Simulation summary

Calculations on Sr2Ag2MgO2Se2 [I4/mmm] with MACE-MPA-0+D3(BJ) (machine-learned potential) yield a lowest zone-center optical phonon frequency (negative if imaginary) of 57.35 cm^-1.